[r²SCAN+rVV10] C12H20N6O8S2Zn (C2/m): effective mass mn* for electrons 6° away from the c axis = 2.5 m0, electron effective mass along b = 6.0 m0, electron effective mass at 6° from the normal to the bc plane = 11 m0